Compound, Case, Method, Remark, Result
hydrogenated amorphous silicon carbonitride (SiCN:H) with 39% H (modelled as Si36N22C28H54), "reaction Si-CH3 + NH3 → Si-NH2 + CH4 of one molecule with one Si-CH3 bond, lowest found in a search over such bonds", r2SCAN on r2SCAN+rVV10 geometries, "barely checked against measurements; the glass is a bond-switching model; probably about 0.2 eV too low, to judge by coupled cluster on molecules", saddle-point energy (isolated molecule + pristine glass taken as zero) 1.77 eV
bare W(110) surface, "reaction MoO2Cl2 → MoO2Cl* + Cl* at a full inhibitor layer of acetylacetone (enol) (bound by Hacac → C5H7O2* + ½ H2; 2.7 per nm²), 1.48 nm² periodic slab model", r2SCAN+rVV10, not checked against measurements; the top may be a constrained point on the way into the layer, transition-state energy referenced to the reactants at infinite separation 0.02 eV
amorphous Ta2O5 with 4.7 OH per nm², "reaction [C4H9O3P]H* + HfCl4 → [C4H9O3P]HfCl3* + HCl at a full inhibitor layer of butylphosphonic acid (bound by BuPO3H2 + OH* → PC4H10O3* + H2O; 4.7 per nm²), less one molecule per cell,, 1.27 nm² cell", optB88-vdW//r2SCAN+rVV10, "not checked against measurements; from a constrained structure, not a true saddle; one patch of a glass that a learned potential made; the products lie above the transition state; the reference layer relaxed to a lower form; the slab has a lower form", transition-state energy referenced to the reactants at infinite separation -1.12 eV
Si₂₈B₂₄N₅₄C₈H₁₀ model of amorphous SiBCN with 8 at.% hydrogen, "reaction B-N + H2 → B-H + H-N of one molecule with one B-N bond, at one 1.4 Å bond picked as typical, with the attacked B bonded to 2 N and 1 C, and the leaving N to 1 H, 1 B and 1 Si at angles of 120° and 123° to the bond", r2SCAN+rVV10, "barely checked against measurements; the glass is a bond-switching model; this glass's gap and easiest reactions may be those of defects; probably about 0.2 eV too low, to judge by coupled cluster on molecules; the attacked bond doesn't fully break", saddle-point energy (isolated molecule + pristine glass taken as zero) 1.93 eV; barrier height from the molecule's lowest-energy configuration adjacent to the bond 2.07 eV
clean (100)-oriented TiN surface, "reaction [C5H7O2]* + MoCp2H2 → H* + [C5H7O2]MoH(C5H5)2* (MoCp2H2 = bis(cyclopentadienyl)dihydridomolybdenum) at a full inhibitor layer of acetylacetone (enol) (bound by Hacac → C5H7O2* + ½ H2; 3.4 per nm²), less one molecule per cell,, 1.78 nm² periodic slab model", rev-vdW-DF2//r2SCAN+rVV10, "not checked against measurements; from a constrained structure, not a true saddle; the constraint may raise the top", transition-state energy referenced to the reactants at infinite separation 2.82 eV; activation barrier from the adsorbed state 3.26 eV
amorphous Si₃N₄ with 4.3 NH₂ and 4.3 NH per 100 Å² of surface, "reaction Mo(NMe2)4 → MoC8H24N4* (in which the surface's N-Si bond parts; Mo(NMe2)4 = tetrakis(dimethylamido)molybdenum), 1.16 nm² periodic slab model", r2SCAN+rVV10, this method missed its lab check on barriers; a structure isn't fully relaxed; its edge-sharing tetrahedra may be unusually reactive; one patch of a glass that a learned potential made; the slab has a lower form, transition-state energy referenced to the reactants at infinite separation 0.61 eV
bare Ru(0001) surface, "reaction [C2F3O2]* + HfCl4 → Cl* + [C2F3O2]HfCl3* at a full inhibitor layer of CF3COOH (bound by CF3COOH → C2O2F3* + ½ H2; 6.3 per nm²), less one molecule per cell,, 1.57 nm² periodic slab model", r2SCAN+rVV10, not checked against measurements; the top may be a constrained point on the way into the layer, transition-state energy referenced to the reactants at infinite separation 0.83 eV
densified a-SiO₂, "reaction Si-O + HF → Si-F + H-O of one molecule with one Si-O bond, for one representative 1.62 Å Si–O bond, attacked Si coordinated by 4 O, leaving O by 2 Si, Si–O–Si angle 139°", r2SCAN on r2SCAN+rVV10 geometries, "barely checked against measurements; the glass is a bond-switching model; probably about 0.2 eV too low, to judge by coupled cluster on molecules; the attacked bond doesn't fully break", saddle-point energy (isolated molecule + pristine glass taken as zero) 1.21 eV; barrier height from the molecule's lowest-energy configuration adjacent to the bond 1.12 eV
a-TiO₂ (4.1 OH/nm²), "reaction O-H* + HfCl4 → O-HfCl3* + HCl at a full inhibitor layer of ethanol (bound by EtOH + OH* → C2H5O* + H2O; 4.1 per nm²), less one molecule per cell,, 1.46 nm² periodic slab model", rev-vdW-DF2//r2SCAN+rVV10, "not checked against measurements; from a constrained structure, not a true saddle; one patch of a glass that a learned potential made; the products lie above the transition state", "transition-state energy referenced to the reactants at infinite separation -0.93 eV; ΔETS = ETS(with inhibitor) − ETS(without inhibitor), best site on each surface 0.25 eV"
a-Al₂O₃ (7.2 OH/nm²), "reaction Mo(MeCp)(CO)2(NO) → Mo(MeCp)(CO)(NO)* + CO (Mo(MeCp)(CO)2(NO) = dicarbonyl(methylcyclopentadienyl)(nitrosyl)molybdenum) at a full inhibitor layer of aniline (bound by aniline + OH* → C6H6N* + H2O; 4.5 per nm²), 1.11 nm² periodic slab model", HSE06-D3(BJ)//r2SCAN+rVV10, "not checked against measurements; a structure isn't fully relaxed; a surface atom is drawn up, over an unknown barrier; from a constrained structure, not a true saddle; one patch of a glass that a learned potential made; the slab has a lower form", "transition-state energy referenced to the reactants at infinite separation 5.90 eV; activation barrier from the adsorbed state 6.54 eV; ΔETS = ETS(with inhibitor) − ETS(without inhibitor), best site on each surface 5.78 eV"
"silicon (100) surface, 2×1 dimer reconstruction, with one hydrogen atom on each dimer atom", "reaction Si-H* + MoO2Cl2 → Si-MoO2Cl* + HCl (with one of its O inserted into a bond of the surface), 1.18 nm² periodic slab model", r2SCAN+rVV10, this method missed its lab check on barriers; a spin crossing wasn't calculated; a structure isn't fully relaxed; other bonds change too; the saddle may be that of another motion, "transition-state energy referenced to the reactants at infinite separation 0.65 eV; largest local barrier along the path, from an on-path minimum 1.21 eV"
a-HfO₂ (6.7 OH/nm²), "reaction O-H* + HfCp2Me2 → O-Hf(C5H5)Me2* + CpH (HfCp2Me2 = bis(cyclopentadienyl)dimethylhafnium) at a full inhibitor layer of bis(dimethylamino)dimethylsilane (bound by SiMe2(NMe2)2 + H* → SiC4H12N* + C2H7N; 1.7 per nm²), less one molecule per cell,, 1.19 nm² periodic slab model", HSE06-D3(BJ)//r2SCAN+rVV10, "not checked against measurements; from a constrained structure, not a true saddle; one patch of a glass that a learned potential made", "transition-state energy referenced to the reactants at infinite separation 0.51 eV; activation barrier from the adsorbed state 1.95 eV; ΔETS = ETS(with inhibitor) − ETS(without inhibitor), best site on each surface 0.64 eV"
"native oxide of tungsten, modeled as amorphous WO₃ with 4.1 OH per nm²", "reaction Mo(C6H6)2 → Mo(C6H6)* + C6H6, 1.46 nm² periodic slab model", rev-vdW-DF2//r2SCAN+rVV10, "r2SCAN+rVV10 missed its lab check on barriers; a lower path may exist; a structure isn't fully relaxed; from a constrained structure, not a true saddle; may be too low, as electrons probably enter the slab's coarsely sampled conduction band; one patch of a glass that a learned potential made", transition-state energy referenced to the reactants at infinite separation -0.20 eV
low-k organosilicate glass (SiCOH) with a 1:1 CH3:Si ratio (Si₂₂C₂₂O₃₃H₆₆ supercell), "reaction Si-O + H2 → Si-H + H-O of one molecule with one Si-O bond, attack on Si bonded to 3 O and 1 C, cleaving one typical 1.63 Å bond to O that bridges 2 Si at 148°", r2SCAN+rVV10, "barely checked against measurements; the glass is a bond-switching model; probably about 0.2 eV too low, to judge by coupled cluster on molecules", saddle-point energy (isolated molecule + pristine glass taken as zero) 2.69 eV; barrier height from the molecule's lowest-energy configuration adjacent to the bond 2.67 eV
bare Mo(110) surface, "reaction Hf(NMe2)4 → Hf(NMe2)3* + NMe2* (Hf(NMe2)4 = tetrakis(dimethylamido)hafnium) at a full inhibitor layer of butanethiol (bound by BuSH → C4H9S* + ½ H2; 5.9 per nm²), less one molecule per cell,, 1.54 nm² periodic slab model", rev-vdW-DF2//r2SCAN+rVV10, "not checked against measurements; a surface atom is drawn up, over an unknown barrier; from a constrained structure, not a true saddle", "transition-state energy referenced to the reactants at infinite separation 5.92 eV; activation barrier from the adsorbed state 6.43 eV; ΔETS = ETS(with inhibitor) − ETS(without inhibitor), best site on each surface 8.66 eV"
clean C54-TiSi₂(001), "reaction MoCl5 → MoCl4* + Cl* at a full inhibitor layer of butanal (bound by butanal → C4H7O* + H*; 3.8 per nm²), less one molecule per cell,, 1.57 nm² periodic slab model", optB88-vdW//r2SCAN+rVV10, "not checked against measurements; an unconfirmed saddle; other bonds change too; the inhibitors move aside, over an unknown barrier; the slab has a lower form", "transition-state energy referenced to the reactants at infinite separation -3.20 eV; ΔETS = ETS(with inhibitor) − ETS(without inhibitor), best site on each surface 3.60 eV"
AlN(0001) with θ(NH₂) = 0.75 and θ(NH₃) = 0.25 per top-layer Al atom, "reaction N-H* + butanal → N-(butanal·H)*, 1.00 nm² periodic slab model", optB88-vdW//r2SCAN+rVV10, r2SCAN+rVV10 missed its lab check on barriers; the polar slab has an unscreened field, transition-state energy referenced to the reactants at infinite separation 0.15 eV
bare Cu(111) surface, "reaction [C4H9S]* + AlMe3 → Me* + [C4H9S]AlMe2 (AlMe3 = trimethylaluminium) at a full inhibitor layer of butanethiol (bound by BuSH → C4H9S* + ½ H2; 6.1 per nm²), 1.48 nm² periodic slab model", optB88-vdW//r2SCAN+rVV10, "not checked against measurements; a higher saddle may lie on the way; from a constrained structure, not a true saddle", transition-state energy referenced to the reactants at infinite separation 2.44 eV; activation barrier from the adsorbed state 2.90 eV